α-cristobalite SiO2(101) with 4.9 single silanols per nm², Cl atom (in ClOV; bonded to V) of the adsorbed product of the step O-VOCl2* + H → O-VOCl* + HCl (earlier: VOCl3 binds at O-H and loses Cl as HCl), coverage 0.61 per nm² by r2SCAN on r2SCAN+rVV10 geometries (remark: the product may have lower forms) → ground-state QTAIM charge of Cl -0.60 e, Q_Bader of Cl (final state, incl. core-hole charge) 0.10 e, ΔN_Bader of the adsorbate (core-hole state minus ground state, overestimates charge transfer) 0.21